bare (110)-oriented surface of rutile-structured SnO2, surface Sn atom (bonded to 5 O, and to Cl of the adsorbate; 1.3 Å below the adsorbate-free surface's top heavy atom; one of 2 alike) beside the adsorbed product of the step MoO2Cl2 → MoO2Cl* + Cl*, coverage = 0.78/nm2 | PBEsol ΔSCF on r²SCAN+rVV10 geometries (remark: its lab check passed, but had no case like this; its calibration, in a metal, may not carry over; the product may have lower forms) | Sn 3d5/2 XPS binding energy referred to the vacuum level of the surface before adsorption and calibrated to a single measured peak 492.81 eV
silylated SiO2 (α-cristobalite, (101) face) with 2.4 –OSi(CH₃)₃ and 2.4 residual OH per nm², Sn atom (in C4H12N2Sn, which has no bond to the surface; bonded to 2 N) of reacted Sn(NMe2)4 (split into C4H12N2Sn (with no bond to the surface), C2H6N (on Si) and C3H9N (with CH3 from the slab, with no bond to the surface)), coverage = 0.61/nm2 | PBEsol ΔSCF on r²SCAN+rVV10 geometries (remark: its lab check passed, but had no case like this; one of several forms of this termination; its calibration, in a metal, may not carry over; other products may be lower) | Sn 3d5/2 XPS binding energy referred to the vacuum level of the surface before adsorption and calibrated to a single measured peak 489.82 eV